HISS predicts that O_i near the SiO2/Si0.5Ge0.5(001) interface, Si0.5Ge0.5 strained to Si (depth 0.9 Å in Si0.5Ge0.5 from interface 2, 1 Ge + 1 Si neighbours for q = 0, 2 Si for q = -2) (remark: one site in one model; one charge is only metastable; its rebonding leaves an atom further out short of a bond; its depth differs with its charge; the same calculation in HSE06 missed its lab check) has a transition level above valence band of Si0.5Ge0.5 (0/-1) of 2.04 eV, a transition level above valence band of Si0.5Ge0.5 (0/-2) of 1.55 eV and a transition level above valence band of Si0.5Ge0.5 (-1/-2) of 1.07 eV.